F at the Σ5 (210)[001] symmetric tilt grain boundary in fcc Cu, one solute atom per 0.86 nm² / PBEsol (remark: the same calculation in r2SCAN missed its lab check) / segregation energy at the most stable site, relative to a substitutional site in bulk Cu (negative = favorable segregation) -1.06 eV